Ca$_{2}$CrN$_{2}$ (space group C2/m) was studied in DFT-r2SCAN, where its Cr 3d orbital occupancy per atom equals 4.8, its occupied Cr 3d band centre relative to E$_{F}$ equals -2.49 eV, its N 2p orbital occupancy per atom equals 4.4 and its occupied N 2p band centre relative to E$_{F}$ equals -4.03 eV.
Within r²SCAN+U, Fr$_{2}$PuF$_{6}$ (space group P-3m1) is found to have a plutonium site moment of 3.51 μ_B.
YInAl$_{2}$ (space group P4/mmm) was studied in DFT-r2SCAN, where its average volume per atom equals 20.8 Å³ per atom.
Within r²SCAN+rVV10, C$_{32}$H$_{30}$N$_{4}$O$_{4}$ (space group P-1) is found to have a ΔE$_{f}$ of -0.09 eV/atom.
TlMn2Cl5 (space group Cmcm) was studied in r²SCAN+U+rVV10, where its ΔE$_{f}$ equals -1.50 eV/atom.
Within DFT-r2SCAN, Ti$_{5}$CuZn$_{4}$ (space group Pmma) is found to have a net magnetic moment μ of 0.00 μ_B/atom.
CoFeAlS$_{4}$ (space group P4$_{1}$22) was studied in DFT-r2SCAN, where its electron effective mass in the ab plane equals 4.0 m_e and its electron effective mass m$_{e}$* along the c direction equals 9.8 m_e.
Within r²SCAN+rVV10, Ba$_{2}$AlSbSe$_{5}$ (space group Cmc2$_{1}$) is found to have a ΔE$_{f}$ of -1.48 eV/atom.
Within r²SCAN+rVV10, Rb$_{2}$KCl$_{3}$ (space group Immm) is found to have an avg. Bader charge (Rb) of 0.85 e, an avg. Bader charge (K) of 0.86 e and an avg. Bader charge (Cl) of -0.85 e.
Within r²SCAN shifted to the HSE06 gap, HgGa2SeS3 (space group P1) is found to have a long-wavelength limit of the optical refractive index n$_{∞}$ of 2.50, a high-frequency dielectric constant ε$_{∞}$ of 6.25, a refractive index n (λ = 589 nm) of 2.70, a Δn(λ → ∞) of 0.063, a birefringence (λ = 589 nm) of 0.090 and a photon energy at which the direct absorption coefficient reaches 1 μm⁻¹ of 2.46 eV.
Within DFT-r2SCAN, Cu$_{2}$MgSe$_{2}$ (space group Pnnm) is found to have a modulus of elasticity in shear of 31.1 GPa, a Young's modulus of 82.2 GPa, a Poisson's ratio of 0.32, a calculated density of 5.68 g cm⁻³, a bulk modulus of 76.0 GPa and an elastic anisotropy index Aᵁ of 0.36.
IrSiS (space group P21) was studied in DFT-r2SCAN, where its avg. Bader charge (Ir) equals -0.78 e, its avg. Bader charge (Si) equals 1.50 e and its avg. Bader charge (S) equals -0.73 e.
Within DFT-r2SCAN, the Mössbauer hyperfine parameters of 99Ru in Sr$_{6}$Ga$_{2}$RuO$_{12}$ (space group C2/m) is found to have a Ru isomer shift relative to Ru metal of 0.25 mm/s, an electric quadrupole interaction parameter eQV_zz for ruthenium of -0.89 mm/s, a zz component of the Ru electric-field-gradient tensor in its principal axis system of -11.5 ×10²¹ V/m² and an asymmetry parameter η of the Ru EFG tensor of 0.50.
LiIrSn$_{4}$ (space group I4/mcm) was studied in DFT-r2SCAN, where its mean Bader basin volume V$_{Bader}$ of Li equals 3.5 Å3, its mean Bader basin volume V$_{Bader}$ of Ir equals 24.2 Å3 and its mean Bader basin volume V$_{Bader}$ of Sn equals 24.3 Å3.
Within DFT-r2SCAN, Sc$_{2}$V$_{3}$Ge$_{4}$ (space group P2$_{1}$/c) is found to have an avg. Bader charge (Sc) of 1.50 e, an avg. Bader charge (V) of 0.84 e and an avg. Bader charge (Ge) of -1.38 e.
Within DFT-r2SCAN, Zr3MnRh2 (space group P4/mmm) is found to have a mean Bader basin volume V$_{Bader}$ of Zr of 14.8 Å3, a mean Bader basin volume V$_{Bader}$ of Mn of 19.5 Å3 and a mean Bader basin volume V$_{Bader}$ of Rh of 22.0 Å3.
the strontium gallium aluminum selenide SrGaAlSe4 (space group P4/nbm) was studied in r²SCAN+rVV10, where its hydrostatic pressure coefficient of the energy gap equals -6.4 meV/GPa, its calculated band-gap deformation potential dE_g/d ln V equals 0.23 eV, its calculated volume deformation potential of the minimum direct band gap equals -0.46 eV and its bulk modulus equals 35.2 GPa.
Within DFT-r2SCAN, SrIr$_{2}$InSn (space group P4/nmm) is found to have an Ir–Sn nearest-neighbor distance of 2.62 Å, an Ir–In nearest-neighbor distance of 2.72 Å and a Sr–Ir nearest-neighbor distance of 3.40 Å.
Y$_{3}$O$_{4}$Br (space group Cmcm) was studied in DFT-HSE06, where its calculated direct band gap equals 5.78 eV and its calculated band gap in the presence of spin-orbit coupling equals 5.78 eV.
Within DFT-r2SCAN, CaPdAgZn (space group R3m) is found to have an avg. Bader charge (Ca) of 1.41 e, an avg. Bader charge (Pd) of -0.96 e, an avg. Bader charge (Ag) of -0.57 e and an avg. Bader charge (Zn) of 0.12 e.
Zr$_{2}$FeIr$_{2}$CuAl$_{2}$ (space group P-4m2) was studied in DFT-r2SCAN, where its Fe spin moment magnitude (with SOC) equals 2.32 μ_B.
C$_{5}$H$_{5}$NO$_{3}$S (space group P2$_{1}$/c) was studied in r²SCAN+rVV10, where its energy spacing of the two uppermost valence bands equals 0.00 eV.
Within DFT-HSE06, C$_{8}$H$_{24}$Ge$_{2}$InP (space group P-1) is found to have a calculated band gap of 4.85 eV.
Within DFT-r2SCAN, Y2NiPtSi4 (space group Amm2) is found to have an average interband contribution to Im(ε) in the 800–2500 nm range of 29.
Within DFT-r2SCAN, the Mössbauer hyperfine parameters of 119Sn in SrSn$_{3}$ (space group P4mm) is found to have a ⟨δ⟩ relative to CaSnO$_{3}$ or SnO$_{2}$ of 2.54 mm/s.
VMnRuPt (space group Pmmm) was studied in DFT-r2SCAN, where its V spin moment magnitude (with SOC) equals 1.29 μ_B, its Mn spin moment magnitude (with SOC) equals 3.62 μ_B, its Ru spin moment magnitude (with SOC) equals 0.59 μ_B and its spin contribution to the total magnetic moment with SOC equals 2.94 μB per formula unit.
Ta$_{4}$NbRu (space group P4/mmm) was studied in DFT-r2SCAN, where its avg. Bader charge (Ta) equals 0.29 e, its avg. Bader charge (Nb) equals 0.11 e and its avg. Bader charge (Ru) equals -1.26 e.
Within DFT-r2SCAN, Sc$_{2}$MgZr$_{3}$ (space group Cmcm) is found to have a Sc 3d orbital occupancy per atom of 1.8, an occupied Sc 3d band centre relative to E$_{F}$ of -1.05 eV, a Zr 4d orbital occupancy per atom of 3.2 and an occupied Zr 4d band centre relative to E$_{F}$ of -1.25 eV.
Within DFT-r2SCAN, Ca$_{3}$ScSe$_{4}$ (space group Cmmm) is found to have a zz component of the Sc electric-field-gradient tensor in its principal axis system of -0.35 ×10²¹ V/m², an asymmetry parameter η of the Sc EFG tensor of 0.75, a magnitude of the Sc quadrupole coupling constant of 1.84 MHz and a highest Sc NQR frequency of 0.370 MHz.
Within DFT-r2SCAN, the Mössbauer hyperfine parameters of 237Np in Na$_{2}$NpCl$_{5}$ (space group Cmcm) is found to have a Np isomer shift relative to NpAl$_{2}$ of 30 mm/s.
Within r²SCAN+rVV10, C$_{6}$H$_{12}$N$_{2}$O$_{7}$P$_{2}$ (space group P-1) is found to have a m*$_{DOS}$ (electrons) of 9.6 m_e, an effective density of states in the conduction band at 300 K of 7.4e+20 cm^-3, an energy difference between the first and second conduction bands of 0.06 eV, a hole eff. mass of 10 m_e, a density-of-states mass m$_{d}$* for holes of 7.5 m_e and a 300 K effective density of valence-band states N$_{V}$ of 5.2e+20 cm^-3.
Sr2PrCu2GaO7 (space group Ima2) was studied in DFT-r2SCAN, where its modulus of elasticity in shear equals 61.6 GPa, its Young's modulus equals 159 GPa, its Poisson's ratio equals 0.29, its calculated density equals 5.96 g cm⁻³, its bulk modulus equals 125 GPa and its elastic anisotropy index Aᵁ equals 0.10.